| Compound | Space group | Case | Functional | Result |
|---|---|---|---|---|
| rhombohedral C60 polymer (C) | - | point defect Te_C | r²SCAN+rVV10, against HSE06's band edges | defect's donor level, below the conduction-band bottom 0.60 eV; defect's deepest level, from the nearer band edge 0.60 eV |
| GeSiO4 | P3121 | - | r²SCAN, of the electrons alone, at long wavelengths | refractive index 1.627; birefringence 0.017 |
| Dy3Al | P63/mmc | - | r2SCAN | elongation of the equilibrium shape 1.02; flatness of the equilibrium shape 1; share of the equilibrium shape on its main form of face 46 %; mean surface energy of the equilibrium shape 1.16 J/m²; formation energy of a 5 nm particle -0.016 eV per atom; sphericity of the equilibrium shape 0.97 |
| ScAl3N4 | Cm | interstitial S | the study of a defect (r²SCAN, against HSE06's band edges) | defect's formation energy in mid-gap, under the growth that favours it 4.58 eV; interstitial's formation energy in mid-gap, from its element 3.14 eV |